Simulation summary

Formula & Symmetry & Theory & Result \\
\hline
Co2Sn7Y3 & Cmmm & r²SCAN & occupation n_5p per Sn atom 2.7; mean energy of the filled tin 5p states measured from the Fermi level -3.22 eV \\
AgCl4Fr & C2/c & r2SCAN+rVV10 & occupation n_4d per Ag atom 9.2; band center ε_4d − E_VBM of occupied Ag states -3.75 eV; occupation n_3p per Cl atom 5.5; band center ε_3p − E_VBM of occupied Cl states -1.19 eV \\
Ni2SbZr5 & I4/mcm & r²SCAN & occupation n_5p per Sb atom 3.7; mean energy of the filled antimony 5p states measured from the Fermi level -3.65 eV \\
Au2Ba4Bi5 & P2/m & r2SCAN+rVV10 & occupation n_6p per Bi atom 4.0; mean energy of the filled bismuth 6p states measured from the Fermi level -2.15 eV \\
In3Sc3Se8Ti & R-3m & r2SCAN+rVV10 & occupation n_3d per Sc atom 1.7; occupation n_5s per In atom 1.7; mean energy of the filled indium 5s states measured from the Fermi level -3.85 eV; occupation n_5p per In atom 1.1; occupation n_3d per Ti atom 2.6; mean energy of the filled titanium 3d states measured from the Fermi level -3.22 eV \\
YPt2ZnAl & I-4m2 & r²SCAN & occupation n_4d per Y atom 1.9; mean energy of the filled yttrium 4d states measured from the Fermi level -3.01 eV; occupation n_5d per Pt atom 9.1; mean energy of the filled platinum 5d states measured from the Fermi level -3.76 eV; occupation n_3d per Zn atom 10; mean energy of the filled zinc 3d states measured from the Fermi level -7.52 eV \\
Pd3Y & I4/mmm & r²SCAN & occupation n_4d per Y atom 1.9; mean energy of the filled yttrium 4d states measured from the Fermi level -2.96 eV; occupation n_4d per Pd atom 9.3; mean energy of the filled palladium 4d states measured from the Fermi level -2.77 eV \\
RbVS2 & C2/c & r2SCAN+rVV10 & occupation n_4p per Rb atom 6.0; band center ε_4p − E_VBM of occupied Rb states -11.70 eV; occupation n_3d per V atom 3.8; band center ε_3d − E_VBM of occupied V states -2.30 eV; occupation n_3p per S atom 4.8; band center ε_3p − E_VBM of occupied S states -3.53 eV \\